DFT-r2SCAN run on ScNi4In [F-43m] finished: density = 8.22 g/cc, energy above the convex hull of competing phases = -54 meV/atom, cohesive energy = 4.56 eV/atom, electronic DOS g(E_F) = 0.74 per eV per atom
DFT-r2SCAN run on Ba₂Cu₃Ag [Pmm2] finished: density = 6.12 g/cc, energy above the convex hull of competing phases = 51 meV/atom, cohesive energy = 3.16 eV/atom, electronic DOS g(E_F) = 0.41 per eV per atom
r²SCAN+rVV10 run on Rb2Te2 [P-62m] finished: density = 3.79 g/cc, energy above the convex hull of competing phases = 31 meV/atom, cohesive energy = 2.67 eV/atom
DFT-r2SCAN run on LuCuZnS₃ [R3m] finished: density = 5.33 g/cc, energy above the convex hull of competing phases = 35 meV/atom, cohesive energy = 4.42 eV/atom